Computed values

PET-OMat-S (machine-learned potential) gives intermetallic ZrPdAuPb (space group F-43m) a cell volume per atom of 20.3 Å³/atom.
DFT-PBEsol gives Au2CdSiS2Se2 (space group C2) a polycrystalline transverse sound velocity of 1.158 km s⁻¹ and a ΘD (elastic) of 137.2 K.